Calculated properties

C3H12AlN (R3m) by HSE06 → calculated electronic band gap 6.71 eV
MoReS$_{2}$Te$_{2}$ (P$\bar{6}$m2) by rSCAN → calculated electronic band gap 0.00 eV